Calculated properties

Compound, Case, Method, Remark, Result
gas-phase reaction AsBr2 → AsBr + Br, -, ωB97M-V//PBE0-D3(BJ), -, bond-breaking enthalpy at 298 K 242.3 kJ/mol; Gibbs free energy of reaction at 298 K and 1 bar 209 kJ/mol; Gibbs free energy of reaction at 500 K and 1 bar 186 kJ/mol; Gibbs free energy of reaction at 700 K and 1 bar 163 kJ/mol
reaction Ru(EtCp)(dmpd)* → Ru(cyclo[C(CHCH3)CHCHCHCH])(dmpd)* + H* on Ru(0001) precovered with 10.1 H per nm², "1.59 nm² cell, dmpd: 2,4-dimethylpentadienyl", rev-vdW-DF2, this method missed its lab check on clean surfaces' barriers; the search may have missed a lower arrangement of the layer; any barrier to entering the layer is left out, "E_a,app (from the gas-phase reactant) -0.80 eV"
amorphous oxide of In and Ga in the atomic ratio 1:2, "In atom (neighbours O at 2.08, 2.09, 2.13, 2.20, 2.25 and 2.55 Å; nearest metal Ga at 2.98 Å; 4.0 Å from the defect) at an O vacancy (charge +1; the missing O was bonded to 1 In and 3 Ga; nearest metals Ga at 2.1 Å, In at 2.1 Å, Ga at 2.2 Å, Ga at 2.4 Å and Ga at 3.2 Å)", r2SCAN, a learned potential made the glass; it may ionize in a larger cell; this form is never the stable one in HSE06, s-orbital spin population in the atom's PAW sphere 0.003 electrons; spin-up minus spin-down p occupancy of the atom's PAW sphere 0.000 electrons; net spin of d character in the atom's projector augmented-wave sphere 0.000 electrons
amorphous oxide of Ga and Zn in the atomic ratio 1:1, "O atom (bonded to 3 Zn at 1.84 to 1.94 Å), defect-free, quenched sample 1", r2SCAN with semicore states, such values missed their lab check; a learned potential made the glass, C_Q(¹⁷O) 4.14 MHz
polar Pca2₁ orthorhombic HfO₂, (001) film at -1% biaxial strain, r2SCAN, not checked against measurements, cell length a 5.194 angstrom; b-axis length 4.980 angstrom; c-axis lattice constant 5.091 angstrom
bare amorphous InGaZnO4, "etch step *ZnCl + HCl(g) → *ZnCl-Cl + H (on 1 O) (HCl splitting its H-Cl bond; once the site has reacted with 1 HCl), at a site with one Zn that starts bonded to O at 1.96, O at 1.97, O at 2.05 and Cl at 2.30 Å, 1.16 nm² cell", r2SCAN+rVV10, one patch of a glass that a learned potential made; the reference surface relaxed to a lower form, ZPE correction to the activation energy from the adsorbed state -0.02 eV; zero-point vibrational energy (ZPVE) contribution to the transition state energy relative to isolated reactants 0.00 eV; ΔZPE for reactant adsorption 0.02 eV; change in zero-point energy from the separated reactants to the product 0.13 eV
germanium-alloyed rutile TiO₂ containing 5 Ge in place of Ti per 8 formula units, "one quasi-random cell, stress-free, space group Immm, the ideal rutile cell's axes a ≤ b", r2SCAN+rVV10, not checked against measurements, "a-axis length 4.475 angstrom; cell length b 4.475 angstrom; c lattice parameter 2.909 angstrom; unit-cell volume per formula unit (V/Z) 29.13 Å3; largest deviation of α, β or γ from 90° 0.1 degrees"
transition state of the gas-phase oxidative addition Rh(C2H4)(acac) + CH3CH2I → Rh(C2H4)(C2H5)(acac)I, singlet path; acac: acetylacetonate, ωB97X-D3(BJ), -, absolute frequency of the imaginary mode 302 cm⁻¹; Hirshfeld fragment charge (first reactant) -0.06 e
(314̄2) TB in hcp-Zr, -, PBEsol + Landauer transport, the same calculation in r2SCAN missed its lab check; may depend on the cell's size, specific resistance 2.89 fΩ m²; electron reflection coefficient R (mean) 60.3 %; Landauer conductance per unit area 0.2083 ×10¹⁵ S/m²
gaseous CuCp2⁻, "singlet, rearranged, anion of: bis(cyclopentadienyl)copper", ωB97X-D3(BJ), -, shortest Cu–C distance 2.131 angstrom
the intermediate in the aqueous cleavage of the Ge-Ge bond of GeH2(GeH3)-GeH3 (a cluster model of germanium) by NH2O⁻, "3 further explicit waters, etchant at 1 mol/L, direct path with no adduct; at this point: with the bond broken and a new group on the center", B3LYP-D4/C-PCM, -, Ge–Ge distance to the leaving group 5.132 angstrom; Ge–O bond distance (new bond) 1.860 angstrom; angle of the new bond relative to the bond to the leaving group 56 degrees
Cu adatom on Al-terminated θ-CuAl2(001), "ideal cut, lowest-energy termination", r2SCAN, not checked against measurements, "E_f,eff (300 °C, stoichiometric bulk reference) 0.65 eV"